* Ba1 Co2 Ge1 (P63/mmc), at 6 gigapascals: PBEsol+DMFT largest screened d-shell local moment in the paramagnetic phase 0.413 Bohr magnetons, maximum instantaneous local moment of a d shell 1.395 Bohr magnetons, ratio of the quasiparticle effective mass to the band mass 1.660